First-principles data

regular Si-O bond near the interface of HfO2/nitrided SiO2 on Si(001), 1.4 Å into the amorphous SiO2 from interface 2, the first interface of SiO2 with HfO2, total charge 0, reaction: Si-O + H2 → Si-H + H-O by r2SCAN+rVV10 (remark: one path at one site in one model; an end point may not be fully relaxed; the path dips below its start; the reactants have a lower arrangement; not checked against measurements) -> relative energy of the initial state (zero: separated neutral site and H2 gas molecule) 0.05 eV
O vacancy defect near the interface of an amorphous SiO2 film with a β-Ga2O3(-201) substrate, 5.1 Å into the amorphous SiO2 from interface 1, total charge 0, reaction: Si-Si + H2 → Si-H + H-Si by HSE06 (remark: one path at one site in one model; the reactants have a lower arrangement; not checked against measurements) -> relative energy of the initial state (zero: separated neutral site and H2 gas molecule) 0.55 eV
near-interface O vacancy in SiO2/4H-SiC(11-20), 1.2 Å into the amorphous SiO2 from interface 1, total charge 0, reaction: Si-Si + H2 → Si-H + H-Si by r2SCAN+rVV10 (remark: one path at one site in one model; not checked against measurements) -> relative energy of the initial state (zero: separated neutral site and H2 gas molecule) -0.10 eV, ETS relative to neutral site + H2(g) 1.44 eV, ΔEFS vs. neutral site + H2(g) -0.78 eV
V_O near the interface of Al2O3 with cation-terminated In0.5Ga0.5As(001), 1.0 Å into the amorphous Al2O3 from interface 1, the upper cation-terminated (001) face of In0.5Ga0.5As against Al2O3, total charge 0, reaction: the O vacancy + H2 → 2 H on its cations by r2SCAN+rVV10 (remark: one path at one site in one model; not checked against measurements) -> relative energy of the initial state (zero: separated neutral site and H2 gas molecule) 0.47 eV, ETS relative to neutral site + H2(g) 0.78 eV, ΔEFS vs. neutral site + H2(g) -0.89 eV